Computed values

cubic metallic rhodium in Fm-3m, vacancy-mediated jump of one Pd solute atom into an adjacent vacant Rh site, jump vector (0, 0.5, 0.5) in fractional coordinates, jump length 2.69 Å
functional: RPBE
remark: not checked against measurements
energy barrier: 1.24 eV

H-passivated Si(001)-(2×1), reaction H* + H* → H2(g) (recombinative desorption) at the two atoms of one dimer (Si-H and Ge-H), surface supercell of 2.36 nm²
functional: RPBE//r²SCAN+rVV10
remark: not checked against measurements; other bonds change too; the surface rearranged as it relaxed
reaction energy (to the separated products): 1.39 eV
reaction energy (to the adsorbed products, before desorption): 1.41 eV
desorption energy of the gaseous product: -0.02 eV

Si(111):H with one H per top Si, etch step (*Si)SiCl3 + Cl2(g) → *SiCl + SiCl4(g) (Cl2 breaking the last Si-Si back bond; once the site has reacted with 2 HCl), cell area 1.15 nm²
functional: r²SCAN+rVV10
remark: not checked against measurements
reaction energy (from the separated reactants to the separated products): -3.51 eV

the reaction Mo(CH3NCH2)(N(CH3)2)3* → Mo(N(CH3)2)3* + CH3NCH2* on Mo(321)
functional: optB88-vdW//rev-vdW-DF2
remark: the same calculation in rev-vdW-DF2 missed its lab check
activation barrier from the adsorbed reactant: 0.46 eV

the reaction CH2CHCH2* → CH2CCH2* + H* on Ru(0001)
functional: rev-vdW-DF2
remark: this method missed its lab check
activation barrier from the adsorbed reactant: 0.40 eV

a-InGaZnO4, H atom (of a hydroxyl; nearest O at 0.989 and 1.69 Å; its O has Zn at 2.02 Å (which has 5 O), Zn at 2.14 Å (4 O), In at 2.40 Å (6 O)) at interstitial H (charge -1; as a hydroxyl; nearest metals Zn at 2.4 Å, Zn at 2.4 Å, Zn at 2.5 Å, In at 2.7 Å and Ga at 2.8 Å)
functional: r2SCAN
remark: such values missed their lab check, which had only other elements; a learned potential made the glass; metals trap two of the electrons, and in HSE06 such forms are almost never as stable as charge +1; includes a lasting rearrangement of the glass
quadrupole coupling C_Q of ²H: 0.218 MHz
field-gradient asymmetry η: 0.04

gas-phase reaction B(NCO)3 → B(NCO)2 + NCO
functional: PBE0-D3(BJ)
remark: not checked against measurements
bond dissociation enthalpy at 298 K: 538.5 kJ/mol
reaction entropy at 298 K and 1 bar: 175 J/(mol K)

amorphous HfO2 with 6.7 OH per nm², surface Hf atom (bonded to 6 O, and to S of the adsorbate; 3.3 Å below the adsorbate-free surface's top heavy atom) beside intact adsorbed H2S, coverage 0.84 per nm²
functional: r²SCAN ΔSCF on r²SCAN+rVV10 geometries
remark: its lab check passed, but had no case like this; one small patch, and a learned potential made the glass; less sure for a transition metal in a compound
core-level Hf 4f7/2 binding-energy shift (relative to the substrate's own line): 0.25 eV
initial-state part of the Hf 4f7/2 shift (relative to the substrate's own line): 0.18 eV
final-state (screening) part of the Hf 4f7/2 shift (relative to the substrate's own line): 0.07 eV

bare Cu(111), reaction HfCp(NMe2)3 → Hf(C5H5)(NMe2)2* + NMe2* (HfCp(NMe2)3 = (cyclopentadienyl)tris(dimethylamido)hafnium) at a full inhibitor layer of hexafluoroacetylacetone (enol) (bound by Hhfac → C5HO2F6* + ½ H2; 2.7 per nm²), 1.48 nm² cell
functional: rev-vdW-DF2//r²SCAN+rVV10
remark: not checked against measurements; from a constrained structure, not a true saddle; the inhibitors move aside, over an unknown barrier
transition-state energy (relative to the separated reactants): 2.39 eV
activation barrier (from the adsorbed state): 2.92 eV
shift of the transition-state energy by the inhibitor (inhibited less uninhibited surface, each at its best site): 2.58 eV

α-cristobalite SiO2(101) surface with a single-silanol density of 4.9 nm⁻², reaction O-AlEt2* + NH3 → O-AlEt(NH2)* + C2H6 (co-reactant's ligand exchange; following O-H* + AlEt3 → O-AlEt2* + C2H6; the grafted Al is bonded to one O and one OH of the surface), surface supercell of 1.63 nm²
functional: RPBE//r²SCAN+rVV10
remark: not checked against measurements
adsorption energy before reaction (negative if bound): -0.83 eV
reaction energy (from the separated reactants to the separated products): -0.97 eV
reaction energy (from the separated reactants to the separated products, at the best site found): -1.36 eV
reaction energy (from the separated reactants to the adsorbed products, before desorption): -0.66 eV
desorption energy of the gaseous product: -0.31 eV

elementary step SiFI* + * → SiI* + F* on NbSi2(10-12) with Si termination
functional: rev-vdW-DF2
remark: the surface itself rearranges
F-Si distance in the transition state (breaking bond): 2.23 Å
magnitude of the transition state's imaginary frequency (rigid slab): 161 cm-1
net Bader charge on the adsorbate in the transition state: -0.73 e
zero-point correction to the forward barrier: -0.02 eV

tmeda adsorbed on Ni/Si-terminated NiSi(010) (axes b < a < c), tmeda: tetramethylethylenediamine
functional: RPBE//rev-vdW-DF2
remark: the same calculation in rev-vdW-DF2 missed its lab check
adsorption energy (negative if bound): 0.38 eV
formation energy (against CH4(g), NH3(g) and H2(g)): 7.54 eV

TaRuSi in Ima2, r2SCAN structure, axes c < a < b
functional: r²SCAN with spin–orbit coupling + Boltzmann transport with a constant relaxation time
remark: the same calculation in r2SCAN missed its lab check on Hall coefficients for a constant mean free path; so anisotropic that a polycrystal's value can lie far from the mean
ordinary weak-field Hall coefficient at 295 K (negative if electron-like) (field along a): -4.73 ×10⁻¹⁰ m³/C
ordinary weak-field Hall coefficient at 295 K (negative if electron-like) (field along b): -5.40 ×10⁻¹⁰ m³/C
ordinary weak-field Hall coefficient at 295 K (negative if electron-like) (field along c): -0.310 ×10⁻¹⁰ m³/C
ordinary weak-field Hall coefficient at 295 K (negative if electron-like) (averaged over directions): -3.48 ×10⁻¹⁰ m³/C

O-site Cl in amorphous In-Ga mixed oxide ([In]:[Ga] = 1:2), in place of an O atom that was bonded to four Ga atoms at 1.88, 1.94, 2.03 and 2.07 Å
functional: HSE06
remark: a learned potential made the glass; not checked against measurements; one site in one model; includes a lasting rearrangement of the glass
reaction energy of filling the O vacancy (negative if favourable) (from ½Cl2, charge 0 when empty and +1 when filled, Fermi level at the conduction band minimum): -0.30 eV
reaction energy of filling the O vacancy (negative if favourable) (from ½Cl2, charge +2 when empty and +1 when filled, Fermi level at the conduction band minimum): -0.60 eV

O at an interstitial site in amorphous In-Ga-Zn oxide (In:Ga:Zn = 2:1:2 at. ratio), charge 0, as a peroxide ion, with O bonded to Ga at 1.98 Å, In at 2.24 Å, and O bonded to Zn at 1.95 Å, Zn at 1.99 Å
functional: r2SCAN
remark: a learned potential made the glass
O-O bond length: 1.487 Å
highest harmonic wavenumber of the defect's atoms, with the host held: 872 cm-1
mean Bader charge of that O: -0.72 e

clean RuAl(110) slab, Si atom (in ClSi; bonded to Cl, and to 2 Ru of the surface) of reacted SiH2Cl2 (split into ClSi (on Ru), 2 × H (on Ru) and Cl (on Al and Ru)), at a coverage of 1.00/nm²
functional: RPBE ΔSCF on r²SCAN+rVV10 geometries
remark: not checked against measurements; other products may be lower
core-level Si 2p3/2 binding-energy shift (relative to Si bonded to 2 H and 2 Cl in gaseous SiH2Cl2, after adding the adsorbate-free surface's work function): -4.32 eV

Si atom adsorbed on the Si-terminated C49-ZrSi2(021) surface, unreconstructed
functional: r2SCAN
remark: not checked against measurements; another, rearranged cut of this plane is lower; this ideal face wouldn't be stable in equilibrium
Vineyard attempt frequency (along [100]): 12 THz
magnitude of the saddle's imaginary frequency (along [100]): 2.3 THz

Si-substituted Pbca Hf0.5Zr0.5O2 (antipolar orthorhombic), Si/(all cations) = 6.25%, +2% biaxial strain relative to the polar phase's (001) plane, lowest-energy orientation for this phase, one Hf15Zr15Si2O64 SQS cell
functional: r²SCAN+rVV10
effective coordination number of Si: 3.9
mean bond length of Si: 1.677 Å
effective coordination number of Hf: 6.7
mean bond length of Hf: 2.145 Å
effective coordination number of Zr: 6.6
mean bond length of Zr: 2.156 Å

the gas-phase dissociative ionization e⁻ + MoCp(OH)2 → Mo(OH)2 + Cp⁺ + 2 e⁻
functional: PBE0-D3(BJ)//ωB97X-D3(BJ)
remark: not checked against measurements; a ground state's spin is unsure
thermochemical threshold energy at 0 K: 11.62 eV

4H-SiC in P63mc, interstitial Pt, in the lowest form on its migration path
functional: PBEsol
remark: not checked against measurements
lowest principal value of the elastic dipole (positive if it expands the crystal) (charge 0): 19.9 eV
middle principal value of the elastic dipole (positive if it expands the crystal) (charge 0): 28.0 eV
highest principal value of the elastic dipole (positive if it expands the crystal) (charge 0): 41.4 eV

homogeneous gas-phase conversion of MoF6 to Mo(N(CH3)2)F5 by ligand exchange with Al(N(CH3)2)3 releasing Al(N(CH3)2)2F
functional: PBE0-D3(BJ)//ωB97X-D3(BJ)
remark: not checked against measurements
transition-state enthalpy at 298 K (relative to the separated reactants, singlet path, step 2 of 2): -116.3 kJ/mol

perovskite LaScO3, (001) film at -1% biaxial strain, space group P21/m, pseudocubic axes a ≤ b
functional: PBEsol on r²SCAN+rVV10 geometries
remark: not checked against measurements
mean Born effective charge of O along a: -2.80 e
mean Born effective charge of O along b: -2.68 e
mean Born effective charge of O along c: -2.78 e

amorphous TiO2 surface of 4.1 OH/nm² carrying the O-MoCl4* product of the MoCl5 step O-H* + MoCl5 → O-MoCl4* + HCl, reaction MoCl4* + H2 → MoHCl3* + HCl, A = 1.46 nm², P = 10 Pa
functional: transition-state theory on r²SCAN+rVV10
remark: not checked against measurements; one patch of a glass that a learned potential made
log10 of the rate constant of desorption of the gaseous product in s⁻¹ (250 °C): 10.5
log10 of the reaction probability per collision (250 °C): -14.6

clean NiAl(110) slab, C atom (in CO; bonded to O, and to Ni of the surface) of reacted W(CO)6 (split into C5O5W (on Al and Ni) and CO (on Ni)), at a coverage of 1.08/nm²
functional: r²SCAN+rVV10
remark: other products may be lower
bond length C-O: 1.15 Å
bond length C-Ni (to the surface): 1.75 Å
height above the adsorbate-free surface's top heavy atom: 1.8 Å